DFT results

Calculations on Zn<sub>4</sub>Li<sub>4</sub>AsP<sub>3</sub> [P-43m, No. 215] with GGA-PBEsol yield a CBM effective mass of 0.29 mₑ. With RPBE, we obtain for TiSnSrBaO<sub>6</sub> [F-43m, No. 216] a CBM effective mass of 0.47 mₑ. With r2SCAN+D3(BJ), we obtain for HfZr2Si3N8 [Pm] a CBM effective mass of 1.08 mₑ. Calculations on a two-dimensional crystal of copper iodide CuI [P3m1, No. 156] (number of layers: 1) with PBE+D3(BJ) yield a CBM effective mass of 0.36 mₑ.